{"formula": "KCoP", "sg": "P4/nmm, tetragonal", "xc": "r2SCAN meta-GGA", "density [g/cm³]": 2.90, "energy above competing phases [meV/atom]": -10, "cohesive energy [eV/atom]": 3.48, "states at Fermi level [per eV per atom]": 0.49}
{"formula": "Ni8As", "sg": "I4/mmm, tetragonal", "case": "without spin polarization", "xc": "DFT (PBE)", "density [g/cm³]": 9.03, "cohesive energy [eV/atom]": 4.61, "states at Fermi level [per eV per atom]": 1.96}
{"formula": "WHI2", "sg": "Cmcm, orthorhombic", "xc": "r²SCAN+U+rVV10", "density [g/cm³]": 6.34, "energy above competing phases [meV/atom]": 135}
{"formula": "La4Ge3", "sg": "I-43d, cubic", "xc": "r2SCAN meta-GGA", "density [g/cm³]": 6.20, "energy above competing phases [meV/atom]": -53, "cohesive energy [eV/atom]": 4.88, "states at Fermi level [per eV per atom]": 0.03}
{"formula": "NaFeF4", "sg": "C2, monoclinic", "measured": "NaFeF4 (NaNbO2F2 type, P21/c): density 3.28 g/cm³ (single crystal, measured density)", "xc": "r²SCAN+rVV10", "density [g/cm³]": 3.59, "energy above competing phases [meV/atom]": 46, "cohesive energy [eV/atom]": 4.35}
{"formula": "CsLi2NbS4", "sg": "I-42m, tetragonal", "xc": "r2SCAN meta-GGA", "density [g/cm³]": 2.89, "energy above competing phases [meV/atom]": 70, "cohesive energy [eV/atom]": 4.11}
{"formula": "LaPtSn", "sg": "I41md, tetragonal", "xc": "r2SCAN meta-GGA", "density [g/cm³]": 9.60, "cohesive energy [eV/atom]": 5.38, "states at Fermi level [per eV per atom]": 0.638}
{"formula": "TiCrH4", "sg": "C2/m, monoclinic", "xc": "r2SCAN meta-GGA", "density [g/cm³]": 4.21, "cohesive energy [eV/atom]": 3.11, "states at Fermi level [per eV per atom]": 0.36}
{"formula": "SrI2", "sg": "Fm-3m, cubic", "measured": "SrI2 (Pbca): density 4.55 g/cm³, cohesive energy 3.23 eV per atom (heats of formation)", "xc": "r²SCAN+rVV10", "density [g/cm³]": 4.48, "energy above competing phases [meV/atom]": 53, "cohesive energy [eV/atom]": 3.51}
{"formula": "BaSiB2O6", "sg": "Cc, monoclinic", "xc": "r2SCAN meta-GGA", "density [g/cm³]": 4.26, "cohesive energy [eV/atom]": 6.53}
{"formula": "CsInBr3", "sg": "P-3m1", "xc": "r²SCAN+rVV10", "density [g/cm³]": 3.87, "energy above competing phases [meV/atom]": 58, "cohesive energy [eV/atom]": 2.95}
{"formula": "Sc2TeO6", "sg": "P42/mnm, tetragonal", "xc": "r2SCAN meta-GGA", "density [g/cm³]": 4.90, "energy above competing phases [meV/atom]": 11, "cohesive energy [eV/atom]": 5.73}
{"formula": "K3TlO3", "sg": "C2/m, monoclinic", "xc": "r2SCAN meta-GGA", "density [g/cm³]": 4.32, "energy above competing phases [meV/atom]": 11, "cohesive energy [eV/atom]": 3.11}
{"formula": "cubic RbBH4", "sg": "F-43m, cubic", "measured": "RbBH4 (cubic, Fm-3m): density 1.92 g/cm³", "xc": "r2SCAN meta-GGA", "density [g/cm³]": 2.00, "energy above competing phases [meV/atom]": -120, "cohesive energy [eV/atom]": 3.16}
{"formula": "LuCmO3", "sg": "R3c, rhombohedral", "xc": "r2SCAN meta-GGA", "density [g/cm³]": 10.67, "energy above competing phases [meV/atom]": 36, "cohesive energy [eV/atom]": 6.97}
{"formula": "LaBiF6", "sg": "P-6m2, hexagonal", "xc": "r2SCAN meta-GGA", "density [g/cm³]": 7.20, "energy above competing phases [meV/atom]": 34, "cohesive energy [eV/atom]": 4.96}